Calculated properties

## Pca2₁ ZrO₂ with La on 3.12% and Nb on 3.12% of the cation sites, stress-free, one Zr₃₀LaNbO₆₄ SQS, monodomain, 1 = long axis, 3 = polarization direction with fluorite as the nonpolar reference
r2SCAN+rVV10 results
remark: not checked against measurements
piezoelectric coefficient d33: -3.1 pm/V
piezoelectric coefficient d31: -3.7 pm/V
piezoelectric coefficient d32: -2.8 pm/V
piezoelectric coefficient d15: -3.2 pm/V
piezoelectric coefficient d24: 9.2 pm/V
d33,f of a substrate-clamped film along the c axis: -5.14 pm/V

## polar orthorhombic (Pca21) ZrO2 with N on 3.12% of the anion sites and F on 3.12% of the anion sites, fully relaxed Zr₃₂O₆₀N₂F₂ supercell, single-domain, x_1 along the long axis and x_3 along P, with P referenced to fluorite
DFT-LDA results
remark: not checked against measurements
piezoelectric coefficient d33: -2.5 pm/V
piezoelectric coefficient d31: -0.8 pm/V
piezoelectric coefficient d32: -2.7 pm/V
piezoelectric coefficient d15: -2.0 pm/V
piezoelectric coefficient d24: 8.4 pm/V
d33,f of a substrate-clamped film along the c axis: -3.74 pm/V

## Pca2₁ ZrO₂ with 6.25% Sr on cation sites and compensating vacancies on 3.12% of O sites, dopants filling adjacent cation planes perpendicular to the b axis in turn, fully relaxed Zr₃₀Sr₂O₆₂ supercell, single-domain, x_1 along the long axis and x_3 along P, with P referenced to fluorite
r²SCAN results
remark: not checked against measurements
piezoelectric coefficient d33: -1.1 pm/V
piezoelectric coefficient d31: -4.3 pm/V
piezoelectric coefficient d32: -3.1 pm/V
piezoelectric coefficient d15: -9.5 pm/V
piezoelectric coefficient d24: 6.2 pm/V
d33,f of a substrate-clamped film along the c axis: -3.24 pm/V

## zinc- and titanium-codoped wurtzite Al₀.₆₇Sc₀.₃₃N, with 4.17% and 4.17% of cation sites occupied, respectively, no applied stress, one SQS realization with cell contents Al₂₈Sc₁₆Ti₂Zn₂N₄₈, uniformly poled (one domain)
r²SCAN results
remark: the same calculation in r2SCAN+rVV10 missed its lab check
piezoelectric coefficient d33: 24.4 pm/V
piezoelectric coefficient d31: -8.7 pm/V
piezoelectric coefficient d15: -2.2 pm/V
d33,f of a substrate-clamped film along the c axis: 12.90 pm/V

## Pca2₁ HfO₂ with 3.12% Sc on cation sites and 1.56% H on anion sites, stress-free, one Hf₃₁ScO₆₃H SQS, monodomain, 1 = long axis, 3 = polarization direction with fluorite as the nonpolar reference
GGA-PBEsol results
remark: not checked against measurements
piezoelectric coefficient d33: -1.9 pm/V
piezoelectric coefficient d31: -2.5 pm/V
piezoelectric coefficient d32: -1.9 pm/V
piezoelectric coefficient d15: -2.5 pm/V
piezoelectric coefficient d24: 7.2 pm/V
d33,f of a substrate-clamped film along the c axis: -3.27 pm/V

## wurtzite Zn₀.₆₇Mg₀.₃₃O doped with 4.17% Ca on the cation sites, no applied stress, one SQS realization with cell contents Zn₃₀Mg₁₆Ca₂O₄₈, uniformly poled (one domain)
r2SCAN+rVV10 results
remark: this method missed its lab check
piezoelectric coefficient d33: 19.2 pm/V
piezoelectric coefficient d31: -8.5 pm/V
piezoelectric coefficient d15: -11.2 pm/V
d33,f of a substrate-clamped film along the c axis: 8.78 pm/V

## wurtzite Al0.67Sc0.33N with Y on 8.33% of the cation sites, stress-free, one quasi-random Al28Sc16Y4N48 cell, single domain
r2SCAN+rVV10 results
remark: this method missed its lab check
piezoelectric coefficient d33: 27.2 pm/V
piezoelectric coefficient d31: -10.2 pm/V
piezoelectric coefficient d15: -2.9 pm/V
d33,f of a substrate-clamped film along the c axis: 13.34 pm/V

## calcium- and titanium-codoped wurtzite GaN, with 8.33% and 8.33% of cation sites occupied, respectively, no applied stress, one SQS realization with cell contents Ga₄₀Ca₄Ti₄N₄₈, uniformly poled (one domain)
GGA-PBEsol results
remark: the same calculation in r2SCAN+rVV10 missed its lab check
piezoelectric coefficient d33: 5.5 pm/V
piezoelectric coefficient d31: -2.2 pm/V
piezoelectric coefficient d15: -3.8 pm/V
d33,f of a substrate-clamped film along the c axis: 3.99 pm/V

## zinc- and zirconium-codoped wurtzite Al₀.₇₅Sc₀.₂₅N, with 4.17% and 4.17% of cation sites occupied, respectively, no applied stress, one SQS realization with cell contents Al₃₂Sc₁₂Zr₂Zn₂N₄₈, uniformly poled (one domain)
GGA-PBEsol results
remark: the same calculation in r2SCAN+rVV10 missed its lab check
piezoelectric coefficient d33: 23.1 pm/V
piezoelectric coefficient d31: -8.5 pm/V
piezoelectric coefficient d15: -3.3 pm/V
d33,f of a substrate-clamped film along the c axis: 12.32 pm/V

## polar orthorhombic HfO₂ (space group 29) with a cation-site Te fraction of 12.5%, stress-free, one Hf₂₈Te₄O₆₄ SQS, monodomain, 1 = long axis, 3 = polarization direction with fluorite as the nonpolar reference
HSE results
remark: not checked against measurements; functionals disagree widely
piezoelectric coefficient d33: 0.0 pm/V
d33,f of a substrate-clamped film along the c axis: -1.52 pm/V

## wurtzite AlN with P on 4.17% of the anion sites, stress-free, Al48P2N46 cell, single domain
DFT-LDA results
remark: the same calculation in r2SCAN+rVV10 missed its lab check
piezoelectric coefficient d33: 6.0 pm/V
piezoelectric coefficient d31: -2.4 pm/V
piezoelectric coefficient d15: -3.1 pm/V
d33,f of a substrate-clamped film along the c axis: 4.57 pm/V

## polar Pca2₁ ZrO₂ containing La on 6.25% of cation sites together with compensating O-site vacancies on 1.56% of O sites, stress-free, one Zr₃₀La₂O₆₃ SQS, monodomain, 1 = long axis, 3 = polarization direction with fluorite as the nonpolar reference
HSE results
remark: not checked against measurements
piezoelectric coefficient d33: -1.7 pm/V
piezoelectric coefficient d31: -4.8 pm/V
piezoelectric coefficient d32: -2.8 pm/V
piezoelectric coefficient d15: -6.3 pm/V
piezoelectric coefficient d24: 7.0 pm/V
d33,f of a substrate-clamped film along the c axis: -3.89 pm/V

## wurtzite ZnS, stress-free, single domain
r²SCAN results
remark: not checked against measurements
piezoelectric coefficient d33: 1.8 pm/V
piezoelectric coefficient d31: -1.2 pm/V
piezoelectric coefficient d15: -3.6 pm/V
d33,f of a substrate-clamped film along the c axis: 1.06 pm/V

## La–Y co-doped polar o-phase HfO₂ (Pca2_1) with La on 6.25% and Y on 6.25% of cation sites, compensated by vacancies on 3.12% of O sites, stress-free, one Hf₂₈La₂Y₂O₆₂ SQS, monodomain, 1 = long axis, 3 = polarization direction with fluorite as the nonpolar reference
r2SCAN+rVV10 results
remark: not checked against measurements
piezoelectric coefficient d33: -1.8 pm/V
piezoelectric coefficient d31: 1.4 pm/V
piezoelectric coefficient d32: -2.9 pm/V
piezoelectric coefficient d15: 0.7 pm/V
piezoelectric coefficient d24: 12.4 pm/V
d33,f of a substrate-clamped film along the c axis: -2.41 pm/V

## polar orthorhombic (Pca21) ZrO2 with Nb on 6.25% of the cation sites and N on 3.12% of the anion sites, stress-free, one quasi-random Zr30Nb2O62N2 cell, single domain, axis 1 the long one and 3 along the polarization as counted from fluorite
r2SCAN+rVV10 results
remark: not checked against measurements
piezoelectric coefficient d33: -2.2 pm/V
piezoelectric coefficient d31: -3.8 pm/V
piezoelectric coefficient d32: -3.5 pm/V
piezoelectric coefficient d15: -4.0 pm/V
piezoelectric coefficient d24: 9.5 pm/V
d33,f of a substrate-clamped film along the c axis: -4.44 pm/V

## wurtzite-type GaN with scandium on 33.3% of the cation sites, filling adjoining basal planes sequentially, Ga₃₂Sc₁₆N₄₈ supercell, zero stress, monodomain
DFT-LDA results
remark: the same calculation in r2SCAN+rVV10 missed its lab check
piezoelectric coefficient d33: 5.6 pm/V
piezoelectric coefficient d31: -2.5 pm/V
piezoelectric coefficient d15: -6.9 pm/V
d33,f of a substrate-clamped film along the c axis: 3.54 pm/V